Calculated properties

Crystal; Symmetry; Case; Method; Remark; Result
VMoTe4; P2/m; -; vdW-DF-cx; doubtful; density of electronic states g(E) within roughly 0.2 eV on either side of the Fermi level 0.649 states/eV per atom
RuRhGa2; P4/mmm; -; PBE; -; "density of electronic states g(E) within roughly 0.2 eV on either side of the Fermi level 0.376 states/eV per atom; avg. Fermi velocity v_F 5.722 10⁵ m/s"
ordered In0.5Ga0.25Al0.25O; P-3m1; -; MACE-MPA-0 (machine-learned potential); -; "elastic stiffness coefficient c44 35.78 GPa; Poisson's ratio (Voigt–Reuss–Hill average) 0.289; longitudinal wave velocity of the polycrystalline aggregate 5.903 km s⁻¹; polycrystalline transverse sound velocity 3.218 km s⁻¹; Debye temperature (elastic) 454.8 K"
ordered InAs0.5Sb0.5; P-4m2; -; LDA; -; wavenumber of the lowest-lying optical phonon at the Brillouin zone centre (negative if imaginary) 34.72 cm-1
Ni12LiAl3; P4/mmm; -; PBE; -; net spin moment 0.2 Bohr magnetons per atom
Cd4SSe2Te; P3m1; -0.75% biaxial strain in the (0001) plane; PET-OMat-S (machine-learned potential); -; "strain energy 0.780 meV/atom; mean biaxial stress (tension positive) -0.568 GPa"
In3Ga5Te3Se5; P3m1; -; SevenNet-l3i5 (machine-learned potential); doubtful: it includes the strain energy of another functional's geometry; formation energy -0.4 eV per atom
Zr2GeSiO8; Cmm2; -; PBE; -; "wavenumber of the lowest-lying optical phonon at the Brillouin zone centre (negative if imaginary) 29.79 cm-1; one-third of the trace of the high-frequency dielectric tensor 4.816; directionally averaged long-wavelength refractive index 2.195"
Th2N2Se; I4/mmm; -; r2SCAN; -; mean atomic volume 21 Å3/atom
SrCaPbTiO6; I-4; -0.75% (001) biaxial strain; PBEsol; -; mean atomic volume 13 Å3/atom
MnPd2Sb; P4/mmm; ordered, space group P4/mmm, 67% unlike pairs; PBE; -; "theoretical density 9.585 g/cc; mean nearest-neighbour distance 2.851 Å"
AuInO3; C2/c; -3% (010) biaxial strain; PBEsol; -; electron band mass 0.98 mₑ